t-zirconium oxide, (100) surface, slab thickness = 9.0 Å; SevenNet-l3i5 (machine-learned potential); γ_surf 1.27 J/m^2; vs experiment: ZrO2 (tetragonal, P42/nmc): mean surface energy 0.9 J/m² (powder, nanostructure, surface enthalpy, nanocrystalline, area from XRD crystallite size, oxide melt solution calorimetry)